Calculated properties

Calculations on N on O's site in amorphous In-Ga-Zn oxide (In:Ga:Zn = 2:1:3) (at an O site originally bonded to Ga at 1.86 Å, Zn at 1.95 Å, Ga at 1.95 Å) with DD-PBE0 (remark: a learned potential made the glass; not checked against measurements, and a related check on crystals missed; one site in one model) yield a transition level below conduction band (+1/-1) of 0.83 eV and a transition level above valence band (+1/-1) of 2.16 eV.